DFT results

r2SCAN+rVV10 gives amorphous Hf86Al14 oxide (remark: a learned potential made the glass) a material density of 8.807 g cm⁻³, a Young's modulus E of 154 GPa, an average coordination number of the cations of 6.18, a mean bond distance of 2.078 angstrom and an E_form of -3.67 eV/atom.